Computed values

r2SCAN+rVV10 run on amorphous Ta60La24Al16 oxide (remark: a learned potential made the glass) finished: optical dielectric constant = 4.11, total static dielectric constant = 18.6
r2SCAN+rVV10 run on amorphous SiAlYOxNy (Si:Al:Y = 65:30:5, O:N = 45:55) (remark: a learned potential made the glass) finished: optical dielectric constant = 3.43, total static dielectric constant = 8.79
r2SCAN+rVV10 run on amorphous Zn0.35In0.26Si0.26Hf0.13O1.52 (remark: a learned potential made the glass) finished: Cahill-Pohl minimum thermal conductivity at room temperature = 0.93 W/m-K, Cahill-Pohl lower limit to the thermal conductivity at high T = 1.0 W/m-K, longitudinal sound velocity vl = 4.92 km s⁻¹, vT = 2.56 km s⁻¹
r2SCAN run on amorphous Ge8Se75Si8Te9 (remark: a learned potential made the glass) finished: static relative permittivity εr = 9.197
r2SCAN+rVV10 run on amorphous Hf56Nb44 oxide (remark: a learned potential made the glass) finished: average Hf Born effective charge Z* = 5.24 e, average Nb Born effective charge Z* = 5.70 e, average O Born effective charge Z* = -2.46 e
r2SCAN+rVV10 run on amorphous SiBOxNy (Si:B = 87:13, O:N = 21:79) (remark: a learned potential made the glass) finished: dens. = 2.915 g/cm3, E = 227.603 GPa, average number of nearest neighbors per cation = 3.911, average distance between bonded atoms = 1.697 angstrom, formation energy per atom = -1.369 eV/atom
r2SCAN+rVV10 run on amorphous Al76Si24 oxynitride with 48% N (remark: a learned potential made the glass) finished: optical dielectric constant = 3.46, total static dielectric constant = 9.06
r2SCAN+rVV10 run on amorphous Ge28Sb5Se43Te24 (remark: a learned potential made the glass) finished: mass density ρm = 4.80 g/cm3
r2SCAN+rVV10 run on amorphous Sn67Ga19Zn14 oxide (remark: a learned potential made the glass; this method failed its lab check; its conductivities tend to be low) finished: κAF at room temperature = 0.843 W/m-K, Dth at room temperature = 0.332 mm²/s
r2SCAN with HSE06's shift run on amorphous Ge10Sb24Se66 (remark: a learned potential made the glass) finished: refractive index at 1550 nm = 2.977
r2SCAN+rVV10 run on amorphous Sb5Se72Te23 (remark: a learned potential made the glass) finished: harmonic cV at 100 K = 0.209 kJ/(kg K), harmonic cV at 150 K = 0.237 kJ/(kg K), harmonic cV at 200 K = 0.250 kJ/(kg K), harmonic cV at 250 K = 0.257 kJ/(kg K), harmonic cV at room temperature = 0.261 kJ/(kg K), harmonic cV at 400 K = 0.265 kJ/(kg K)
r2SCAN+rVV10 run on amorphous Sb17Te83 (remark: a learned potential made the glass; this method failed its lab check; its conductivities tend to be low) finished: κAF at room temperature = 0.153 W/m-K, Dth at room temperature = 0.136 mm²/s
HSE06 run on amorphous O0.7143Ta0.2857, Cd substitutional on Ta (Cd(Ta)), site-averaged (remark: this method failed its lab check; a learned potential made the glass) finished: trap level Et − Ev (-1/-2) = 2.60 eV, trap depth Ec − Et (-1/-2) = 2.29 eV, trap level Et − Ev (-2/-3) = 1.54 eV, trap depth Ec − Et (-2/-3) = 3.34 eV, trap level Et − Ev (-1/-3) = 2.07 eV, trap depth Ec − Et (-1/-3) = 2.82 eV
r2SCAN+rVV10 run on amorphous Zn0.56Ge0.3Sn0.14O1.44 (remark: a learned potential made the glass; this method failed its lab check; its conductivities tend to be low) finished: kAF (T = 600 K) = 0.835 W/m-K
r2SCAN+rVV10 run on amorphous Zr0.58Hf0.42O2 (remark: a learned potential made the glass) finished: mass density ρm = 7.19 g/cm3
r2SCAN+rVV10 run on amorphous Hf71Al22Ti7 oxide (remark: a learned potential made the glass; this method failed its lab check; its conductivities tend to be low) finished: kAF (T = 100 K) = 0.391 W/m-K, kAF (T = 150 K) = 0.554 W/m-K, kAF (T = 200 K) = 0.683 W/m-K, kAF (T = 250 K) = 0.780 W/m-K, kAF (T = 400 K) = 0.943 W/m-K, kAF (T = 500 K) = 0.996 W/m-K